With WC, we obtain for ScGaN2 in P-3m1 (remark: doubtful: it includes the strain energy of another functional's geometry) a ΔE_f of -1.1 eV/atom. Calculations on TaNbO₅ in P1, triclinic (P1 order with 33% unlike pairs) with optB88-vdW yield a ΔE_f of -3.1 eV/atom. Calculations on Ba₃Co₄Sn₄ in I4̄3m, cubic with GGA-PBE yield a ΔE_f of -0.2 eV/atom. With SCAN, we obtain for Pd₃Au₃Sn₂ in Pmm2, orthorhombic (remark: doubtful: it includes the strain energy of another functional's geometry) a ΔE_f of -0.3 eV/atom. Calculations on HfN in P6̄m2, hexagonal with optB88-vdW (remark: doubtful: it includes the strain energy of another functional's geometry) yield a ΔE_f of -1.6 eV/atom. When HfN (Fm-3m) is measured, the formation enthalpy is -369.2 kJ/mol, or -1.9132 eV/atom (298.15 K). Calculations on AuCuSn₂ in P3m1, trigonal with GGA-PBEsol yield a ΔE_f of -0.2 eV/atom. With SevenNet-l3i5 (machine-learned potential), we obtain for rutile GeO2 in P42/mnm a ΔE_f of -1.6 eV/atom. When it is measured, the formation enthalpy is -580 kJ/mol, or -2 eV/atom (tetragonal, 298 K). Calculations on MgCdAl₄O₈ in F4̄3m, cubic with LDA (remark: doubtful: it includes the strain energy of another functional's geometry) yield a ΔE_f of -3.0 eV/atom. Calculations on Sr2PbTiO6 in P4mm with GGA-PBEsol yield a ΔE_f of -2.4 eV/atom. With r²SCAN, we obtain for Mg₃Zn₂O₅ in R3̄m, rhombohedral (remark: doubtful: it includes the strain energy of another functional's geometry) a ΔE_f of -2.4 eV/atom. Calculations on BiAlO₃ in R3m, rhombohedral with LDA (remark: doubtful: it includes the strain energy of another functional's geometry) yield a ΔE_f of -2.6 eV/atom. With SCAN, we obtain for CrMnTe₂ in R3m, rhombohedral (remark: doubtful: it includes the strain energy of another functional's geometry) a ΔE_f of -0.3 eV/atom. Calculations on Ga₂AlPAs₂ in Imm2, orthorhombic with LDA yield a ΔE_f of -0.4 eV/atom. With GGA-PBEsol, we obtain for Be₃C₂Ge in P6₃/mmc, hexagonal a ΔE_f of 0.5 eV/atom. With GGA-PBE, we obtain for Ga6P5As in P3m1 (remark: doubtful: it includes the strain energy of another functional's geometry) a ΔE_f of -0.4 eV/atom. Calculations on SnGe₃S₄ in Pm, monoclinic with LAK (remark: doubtful: it includes the strain energy of another functional's geometry) yield a ΔE_f of -0.3 eV/atom. With r²SCAN, we obtain for Mg₃InGaO₆ in R3m, rhombohedral (remark: doubtful: it includes the strain energy of another functional's geometry) a ΔE_f of -2.5 eV/atom. With BLYP, we obtain for Bi₂FeAlSe₆ in R3, rhombohedral (remark: doubtful: it includes the strain energy of another functional's geometry) a ΔE_f of -0.3 eV/atom. With LDA, we obtain for TiIrSi₂ in P4/mmm, tetragonal a ΔE_f of -0.6 eV/atom. With LDA, we obtain for AlGa₃As₄ in Cm, monoclinic a ΔE_f of -0.3 eV/atom. Calculations on PtBi2 in P-3m1 (started as C2/m) with r²SCAN (remark: doubtful: it includes the strain energy of another functional's geometry) yield a ΔE_f of -0.2 eV/atom. With r²SCAN, we obtain for CPb₃ in Pm, monoclinic (remark: doubtful: it includes the strain energy of another functional's geometry) a ΔE_f of 0.6 eV/atom. With GGA-PBEsol, we obtain for Hf₂Au₃Ga₃ in Amm2, orthorhombic a ΔE_f of -0.4 eV/atom. Calculations on VFeSb in F4̄3m, cubic with r²SCAN yield a ΔE_f of -0.1 eV/atom.